La3RuIn (space group P63/mmc) by r2SCAN -> D_calc 6.98 g/cm3, E_hull (compound itself excluded from the hull) -43 meV per atom, cohesive energy 4.60 eV per atom, Fermi-level density of states 0.49 per eV per atom
IrKAs (space group P4/nmm) by rev-vdW-DF2 -> D_calc 6.16 g/cm3, E_hull (compound itself excluded from the hull) 21 meV per atom, Fermi-level density of states 0.57 per eV per atom
Li₆NBr₃ (space group P2₁/c) by r2SCAN -> D_calc 2.77 g/cm3, E_hull (compound itself excluded from the hull) 17 meV per atom, cohesive energy 3.05 eV per atom
perovskite AlTi₃N by r2SCAN -> D_calc 4.41 g/cm3, E_hull (compound itself excluded from the hull) 55 meV per atom, cohesive energy 5.52 eV per atom, Fermi-level density of states 0.78 per eV per atom
B2 FeRh (space group Pm-3m) by r2SCAN -> D_calc 9.84 g/cm3, E_hull (compound itself excluded from the hull) -33 meV per atom, cohesive energy 5.29 eV per atom, Fermi-level density of states 0.86 per eV per atom
Sn₆RhSc₂ (space group Cmmm) by r2SCAN -> D_calc 7.28 g/cm3, E_hull (compound itself excluded from the hull) 26 meV per atom, cohesive energy 4.07 eV per atom, Fermi-level density of states 0.48 per eV per atom
Pb₈Te (space group R3̄m) by r2SCAN -> D_calc 10.58 g/cm3, E_hull (compound itself excluded from the hull) 136 meV per atom, cohesive energy 2.73 eV per atom, Fermi-level density of states 0.53 per eV per atom
MgAs₂ (space group I4₁22) by r2SCAN -> D_calc 3.99 g/cm3, E_hull (compound itself excluded from the hull) 45 meV per atom, cohesive energy 2.90 eV per atom
Ag₄NaF₅ (space group I4/m) by r2SCAN -> D_calc 6.66 g/cm3, E_hull (compound itself excluded from the hull) 7 meV per atom, cohesive energy 3.21 eV per atom
Ba2Sn2Bi (space group Cmmm) by r2SCAN -> D_calc 6.47 g/cm3, E_hull (compound itself excluded from the hull) 45 meV per atom, cohesive energy 3.39 eV per atom, Fermi-level density of states 0.32 per eV per atom
ZrGaNaO₄ (space group Pmc2₁) by r2SCAN -> D_calc 5.23 g/cm3, E_hull (compound itself excluded from the hull) 93 meV per atom, cohesive energy 5.68 eV per atom
ecandrewsite (zinc metatitanate) by r2SCAN -> D_calc 5.20 g/cm3, E_hull (compound itself excluded from the hull) 9 meV per atom, cohesive energy 5.59 eV per atom; vs measured: density = 5.16 g/cm³
Pt₃Si (space group Pm3̄m) by r2SCAN -> D_calc 17.44 g/cm3, E_hull (compound itself excluded from the hull) 293 meV per atom, cohesive energy 5.74 eV per atom, Fermi-level density of states 0.34 per eV per atom; vs measured: Pt3Si (phase not stated): density = 17.549 g/cm³ (X-ray)
AlMoHf (space group Amm2) by r2SCAN -> D_calc 9.55 g/cm3, E_hull (compound itself excluded from the hull) 11 meV per atom, cohesive energy 5.57 eV per atom, Fermi-level density of states 0.77 per eV per atom
Fe7Ni2 (space group P-3m1) by r2SCAN -> D_calc 8.08 g/cm3, E_hull (compound itself excluded from the hull) 24 meV per atom, cohesive energy 4.70 eV per atom, Fermi-level density of states 0.58 per eV per atom
ZnRhHf (space group Pnma) by r2SCAN -> D_calc 11.72 g/cm3, E_hull (compound itself excluded from the hull) 52 meV per atom, cohesive energy 5.11 eV per atom, Fermi-level density of states 0.48 per eV per atom
Mg₃V₂O₈ (magnesium orthovanadate) (space group Cmce) by r2SCAN -> D_calc 3.52 g/cm3, E_hull (compound itself excluded from the hull) -28 meV per atom, cohesive energy 5.70 eV per atom; vs measured: density = 3.473 g/cm³ (orthorhombic, calculated from unit cell, X-ray)
Pt5ZnGa2 (space group Cmmm) by r2SCAN -> D_calc 16.68 g/cm3, E_hull (compound itself excluded from the hull) 2 meV per atom, cohesive energy 5.03 eV per atom, Fermi-level density of states 0.14 per eV per atom
YAgHg2F8 (space group I-4m2) by r2SCAN -> D_calc 7.32 g/cm3, E_hull (compound itself excluded from the hull) 27 meV per atom, cohesive energy 3.72 eV per atom
double perovskite RuNdSr₂O₆ by r2SCAN -> D_calc 5.96 g/cm3, E_hull (compound itself excluded from the hull) 14 meV per atom
C14 Laves phase Fe₂Zr by r2SCAN -> D_calc 7.49 g/cm3, E_hull (compound itself excluded from the hull) -78 meV per atom, cohesive energy 5.20 eV per atom, Fermi-level density of states 0.57 per eV per atom; vs measured: Fe2Zr (Fd-3m): density = 7.7 g/cm³
Sb₄Te₃Se₃ (space group Cm) by r²SCAN+rVV10 -> D_calc 6.11 g/cm3, E_hull (compound itself excluded from the hull) 3 meV per atom, cohesive energy 2.89 eV per atom
Fe9ZnGe2 (space group I4/mmm) by r2SCAN -> D_calc 8.16 g/cm3, E_hull (compound itself excluded from the hull) 51 meV per atom, cohesive energy 4.28 eV per atom, Fermi-level density of states 0.50 per eV per atom
PrCuGe2 (space group Cmcm) by r2SCAN -> D_calc 7.43 g/cm3, E_hull (compound itself excluded from the hull) -1 meV per atom, Fermi-level density of states 0.22 per eV per atom
CaMnSb2 (space group P4/nmm) by r2SCAN -> D_calc 5.38 g/cm3, E_hull (compound itself excluded from the hull) -20 meV per atom, cohesive energy 3.29 eV per atom, Fermi-level density of states 0.16 per eV per atom; vs measured: CaMnSb2 (SrZnSb2 type, Pnma): density = 5.43 g/cm³ (single crystal, X-ray density, X-ray diffraction)
Os2Al3 (space group I4/mmm) by r2SCAN -> D_calc 11.21 g/cm3, E_hull (compound itself excluded from the hull) 12 meV per atom, cohesive energy 5.96 eV per atom, Fermi-level density of states 0.29 per eV per atom
TiFeCoSi (space group F-43m) by r2SCAN -> D_calc 6.83 g/cm3, E_hull (compound itself excluded from the hull) 37 meV per atom, cohesive energy 5.25 eV per atom, Fermi-level density of states 0.26 per eV per atom
Sb₄Se₃SI₄ (space group Pm) by r²SCAN+rVV10 -> D_calc 5.54 g/cm3, E_hull (compound itself excluded from the hull) 2 meV per atom, cohesive energy 2.72 eV per atom
Lu2Cu(SO4)2(TeO3)2 (space group P-1) by r²SCAN+rVV10 -> D_calc 5.53 g/cm3, E_hull (compound itself excluded from the hull) -7 meV per atom, cohesive energy 5.07 eV per atom
Sn₆V₆Y (space group P6/mmm) by PBEsol -> D_calc 7.86 g/cm3, E_hull (compound itself excluded from the hull) -39 meV per atom, Fermi-level density of states 0.33 per eV per atom
PrMnCoSi2 (space group I-4m2) by r2SCAN -> D_calc 6.17 g/cm3, E_hull (compound itself excluded from the hull) 23 meV per atom, Fermi-level density of states 0.14 per eV per atom
Ga₅Rh₆Ni (space group Immm) by r2SCAN -> D_calc 10.64 g/cm3, E_hull (compound itself excluded from the hull) -9 meV per atom, cohesive energy 4.94 eV per atom, Fermi-level density of states 0.26 per eV per atom